Simulation summary

- Na2ZrCl6 (space group R-3, #148): r2SCAN+rVV10 effective mass of conduction electrons within the a–b plane 4.8 mₑ, electron m* (∥ c) 32 mₑ
- Na2MnGaS4 (space group I-4, #82): r²SCAN effective mass of conduction electrons within the a–b plane 20 mₑ, electron m* (∥ c) 16 mₑ
- SrTeSe2 (space group Pmn2_1, #31): r2SCAN+rVV10 electron m* (∥ c) 0.44 mₑ, electron effective mass along a 0.50 mₑ, electron mass parallel to the b-axis 0.72 mₑ
- KGe2Se4 (space group Cm, #8): r2SCAN+rVV10 electron effective mass at 9° from the c axis 0.41 mₑ, electron eff. mass (9° off the (100) normal) 0.51 mₑ, electron mass parallel to the b-axis 1.1 mₑ
- USe2I2 (space group P-1, #2): r2SCAN+rVV10 electron effective mass m_e* at 3° to [1−1−1] 9.1 mₑ, [1−11]-direction electron mass 14 mₑ
- C16H15BrN2OS2 (space group P-1, #2): r2SCAN+rVV10 electron effective mass along a 1.3 mₑ
- Pb2Sb2S5 (space group Pnma, #62): r2SCAN+rVV10 electron mass parallel to the b-axis 0.19 mₑ, electron m* (∥ c) 1.2 mₑ, electron effective mass along a 2.6 mₑ
- Li2Zr2CoIrSn2 (space group P-4m2, #115): r²SCAN effective mass of conduction electrons within the a–b plane 3.3 mₑ, electron m* (∥ c) 1.3 mₑ
- CsCo4Cl8 (space group P3, #143): r2SCAN+U+rVV10 effective mass of conduction electrons within the a–b plane 4.6 mₑ, electron m* (∥ c) 0.75 mₑ
- Ag2ClF2 (space group Fddd): r²SCAN electron mass parallel to the b-axis 1.6 mₑ, electron effective mass along a 1.8 mₑ, electron m* (∥ c) 4.8 mₑ
- KSrBO3 (space group P6_3/mmc, #194): r²SCAN effective mass of conduction electrons within the a–b plane 0.66 mₑ, electron m* (∥ c) 0.38 mₑ
- Na6OsO6 (space group R-3): r²SCAN effective mass of conduction electrons within the a–b plane 9.6 mₑ, electron m* (∥ c) 13 mₑ
- Cs3SrZn2F9 (space group P-3m1): r²SCAN effective mass of conduction electrons within the a–b plane 0.48 mₑ, electron m* (∥ c) 0.59 mₑ
- NiPO4 (space group Pna2_1, #33): r2SCAN+U electron m* (∥ c) 16 mₑ, electron mass parallel to the b-axis 39 mₑ
- CuAu3F9 (space group C222_1, #20): r²SCAN electron m* (∥ c) 0.62 mₑ, electron mass parallel to the b-axis 1.8 mₑ, electron effective mass along a 5.7 mₑ
- CsRbK2Sb2O5 (space group Cm, #8): r²SCAN electron eff. mass (14° off the (100) normal) 0.86 mₑ, electron mass parallel to the b-axis 1.5 mₑ, electron effective mass at 14° from the c axis 4.3 mₑ